Simulation summary

r2SCAN meta-GGA predicts that orthorhombic MgSiN2 [Pna21] has an average on-site force constant of Mg of 182 N/m, an average on-site force constant of Si of 556 N/m and an average on-site force constant of N of 371 N/m.
r2SCAN meta-GGA gives orthorhombic Ba₃In₂MoO₉ [Immm] an average on-site force constant of Ba of 91 N/m, an average on-site force constant of In of 288 N/m, an average on-site force constant of Mo of 533 N/m and an average on-site force constant of O of 166 N/m.
r2SCAN meta-GGA gives monoclinic MnIn₂Zr₂S₆ [C2/m] an average on-site force constant of Mn of 54 N/m, an average on-site force constant of In of 19 N/m, an average on-site force constant of Zr of 152 N/m and an average on-site force constant of S of 100 N/m.
r²SCAN+rVV10 gives orthorhombic K₂NaInP₂ [Ibam] an average on-site force constant of K of 27 N/m, an average on-site force constant of Na of 47 N/m, an average on-site force constant of In of 125 N/m and an average on-site force constant of P of 89 N/m.
r²SCAN+rVV10 gives tetragonal Ba₂ZrSe₂S₂ [I4/mmm] an average on-site force constant of Ba of 51 N/m, an average on-site force constant of Zr of 181 N/m, an average on-site force constant of Se of 68 N/m and an average on-site force constant of S of 123 N/m.
r²SCAN+U predicts that Mg2MnO4 [Cmmm] has an average on-site force constant of Mg of 179 N/m, an average on-site force constant of Mn of 507 N/m and an average on-site force constant of O of 232 N/m.
r2SCAN meta-GGA predicts that orthorhombic RaAl₄S₇ [Pmn2₁] has an average on-site force constant of Ra of 30 N/m, an average on-site force constant of Al of 215 N/m and an average on-site force constant of S of 152 N/m.
r²SCAN+rVV10 gives triclinic C₁₆H₁₀CdN₆S₂ [P1̄] an average on-site force constant of Cd of 98 N/m, an average on-site force constant of C of 790 N/m, an average on-site force constant of N of 588 N/m, an average on-site force constant of H of 231 N/m and an average on-site force constant of S of 216 N/m.